Calculated properties

compound & space group & functional & calculated band gap [eV] \\
\hline
RbTaB6O12 & R-3c & hybrid DFT (HSE06) & 6.56 \\